Simulation summary

| crystal | space group | system | functional | calculated band gap [eV] |
|---|---|---|---|---|
| Ca4MgTe5 (11-20) | R-3m, rhombohedral | 6.6 Å thick film | HSE06 hybrid DFT | 1.59 |
| Nb2FeB2 | P4/mbm | - | HSE06 hybrid DFT | 0.00 |